crystal, space group, system, theory, "anharmonicity σ, without zero-point motion, at 600 K by SCPH in a learned potential"
trigonal AgPbSbSe₃, "P3m1, #156", temperature: 600, "PET-MAD, anharmonic (SCPH), on a structure that the potential relaxed and DFT didn't", 0.58